cubic Sc3TlB(100) surface (space group Pm-3m, #221) / r²SCAN / surface energy 1.22 J/m²
monoclinic BaBi3(22-1) surface (space group C2/m, #12) / r²SCAN (remark: perhaps lowered by a distortion) / surface energy 0.35 J/m²